## Ce-substituted Hf0.5Zr0.5O2 (monoclinic, P21/c) with a Ce cation fraction of 6.25%, epitaxial constraint: polar phase (111), biaxial strain +1%, orientation of lowest energy for this phase, 1 SQS, Hf15Zr15Ce2O64
r²SCAN+rVV10 results
mass per unit volume: 8.262 g/cm3
effective polar phonon frequency: 332 1/cm

## monoclinic HfO2 (P21/c) with Al on 6.25% of its metal sites, 1.56% of its O sites vacant as charge compensation and an extra 3.12% vacant without it, no applied stress, one SQS realization with cell contents Hf30Al2O61
r²SCAN+rVV10 results
mass per unit volume: 9.787 g/cm3
effective polar phonon frequency: 351 1/cm

## Ce-substituted ZrO2 (monoclinic, P21/c) with a Ce cation fraction of 3.12%, no applied stress, one SQS realization with cell contents Zr31CeO64
r²SCAN+rVV10 results
mass per unit volume: 5.875 g/cm3
effective polar phonon frequency: 345 1/cm

## polar orthorhombic (Pca21) Hf0.5Zr0.5O2 with Ni on 9.38% of the cation sites and compensating vacancies on 4.69% of the O sites, no applied stress, one SQS realization with cell contents Zr15Hf14Ni3O61
r²SCAN+rVV10 results
mass per unit volume: 7.843 g/cm3
effective polar phonon frequency: 299 1/cm